A Zn atom (bonded to 4 O; 3.13 Å from the defect) at interstitial H (charge +1; as a hydroxyl; nearest metals Zn at 2.3 Å, Ga at 2.4 Å, Ga at 2.8 Å, Zn at 3.0 Å and Zn at 3.1 Å) in amorphous GaZnO_x (Ga/Zn = 1/2) was studied in HSE06 on r2SCAN geometries (remark: such values missed their lab check; a learned potential made the glass; includes a lasting rearrangement of the glass), where its quadrupole coupling C_Q of ⁶⁷Zn equals -23.8 MHz.
An In atom (bonded to 5 O; to 6 O without the defect; 3.52 Å from the defect) at an O vacancy holding one H (charge -1; as H on metal; the missing O was bonded to 2 In and 1 Ga; nearest metals Ga at 1.7 Å, In at 1.8 Å, In at 2.2 Å, Ga at 3.3 Å and Zn at 3.5 Å) in non-crystalline InGaZnO₄ formed by cooling at 3 kelvin per picosecond was studied in LAK on r2SCAN geometries (remark: such values missed their lab check, which had only other elements; a learned potential made the glass; it may ionize in a larger cell; metals trap two of the electrons, and in HSE06 such forms are almost never as stable as charge +1), where its quadrupole coupling C_Q of ¹¹⁵In equals 199 MHz.
An Al-on-B substitution in h-BN (under the most favourable growth conditions for the dopant, Δμ_Al = -0.54 eV and Δμ_B = 0 eV relative to the elemental phases) was studied in r2SCAN+rVV10 with HSE06 band edges (remark: not converged with the cell's size; not checked against measurements), where its formation energy with Fermi level at valence band top (charge 0) equals 2.94 eV, its formation energy with Fermi level at valence band top (charge -1) equals 8.02 eV, its formation energy with Fermi level at valence band top (charge -2) equals 13.08 eV and its formation energy with Fermi level in mid gap equals 2.94 eV.
Within harmonic transition-state theory on rev-vdW-DF2, SiI₂N(CH₃)₂* → SiIN(CH₃)₂* + I* on the Si-terminated NbSi₂(101̄2) surface (remark: this method missed its lab check on barriers) is found to have a log10 of the forward rate constant in s⁻¹ (200 °C) of 9.9, a log10 of the forward rate constant in s⁻¹ (300 °C) of 10.4, a log10 of the forward rate constant in s⁻¹ (400 °C) of 10.7 and a log10 of the backward rate constant in s⁻¹ (300 °C, per site at unit coverages) of 3.7.
Pca2₁ Hf₀.₅Zr₀.₅O₂ with 6.25% La on cation sites, compensated by vacancies on 1.56% of O sites (film orientation (001), 0% biaxial strain, Hf₁₅Zr₁₅La₂O₆₃ simulation cell, one quasi-random structure) was studied in LDA (remark: not checked against measurements), where its lattice constant a equals 5.225 Å, its lattice constant b equals 5.022 Å and its lattice constant c equals 5.059 Å.
Within r2SCAN+rVV10, the band of the umbrella of CH3 bonded to N (mixed with the antisymmetric deformation of CH3 bonded to N; 7 modes per cell) at the reacting site after the step Si-H* + Hf(NMe2)4 → Si-Hf(NMe2)3* + HNMe2 on Si₀.₅Ge₀.₅(100)-(2×1):H (one H bonded to each dimer atom) (lateral cell size 1.2 nm²) (remark: one random arrangement of the alloy; the product may have lower forms) is found to have a share of the named motion in the band of 80 %.
Within transition-state theory on ωB97M-V//PBE0-D3(BJ), the gas-phase reaction B(OiPr)3 + HF → BF(OiPr)2 + iPrOH (remark: not checked against measurements; the barrier from the reactants' complex may be much higher) is found to have a log10 of the rate per molecule in s⁻¹ under 100 Pa of the co-reactant (200 °C) of -4.4, a log10 of the rate per molecule in s⁻¹ under 100 Pa of the co-reactant (300 °C) of -3.1 and a log10 of the rate per molecule in s⁻¹ under 100 Pa of the co-reactant (400 °C) of -2.3.
Within HSE06, the vacancy in cubic diamond (C) (charge +1, spin 1/2, about C2v symmetry, nucleus: C with 3 C at 1.48 to 1.50 Å, with the most spin, mean of 2 alike) is found to have a principal ¹³C hyperfine value (smallest in size) of 116 MHz, a principal ¹³C hyperfine value (middle in size) of 117 MHz, a principal ¹³C hyperfine value (largest in size) of 277 MHz and a core-polarization part of the isotropic ¹³C hyperfine coupling of -61.3 MHz.
Within r2SCAN, the Σ77 (645)[11-2] symmetric tilt grain boundary in bcc Mo (remark: not checked against measurements) is found to have a work of separation of 4.47 J/m².
Within PBEsol, wurtzite AlN with Be on 12.5% of the cation sites and Hf on 12.5% of the cation sites (stress-free, one quasi-random Al36Be6Hf6N48 cell) (remark: the same calculation in r2SCAN+rVV10 missed its lab check; linear only in small fields) is found to have an electromechanical coupling kt² of 16.0 %.
Within r2SCAN+rVV10, polar orthorhombic (Pca21) Hf0.5Zr0.5O2 (clamped to the polar phase's (111) plane at -2% biaxial strain, in its own lowest orientation, one quasi-random Hf16Zr16O64 cell) (remark: not checked against measurements) is found to have a shortest edge of the pseudocubic cell of 5.013 Å, a middle edge of the pseudocubic cell of 5.025 Å and a longest edge of the pseudocubic cell of 5.202 Å.
the EDA-assisted Si–Si hydrolysis step in aqueous silicon etching (cluster model Si(SiH₃)₂(OH)-SiH₃) (extra explicit waters: 3, etchant: 1 M, mechanism: associative) was studied in ωB97M-V/C-PCM//B3LYP-D4 (remark: this method missed its lab check), where its Gibbs energy barrier at 25 °C (largest rise from the reactants or any minimum reached first) equals 49.0 kJ/mol and its log10 of the Eyring rate per bond in s⁻¹ (25 °C, 1 mol/L of etchant) equals 4.2.